Simulation summary

compound, space group, theory, result
Y2NiOsC4, Pmm2, r²SCAN, E_f -0.30 eV per atom
Br2 Cl6 I3 Sb1, P1̄, HSE, calculated band-gap energy 2.16 eV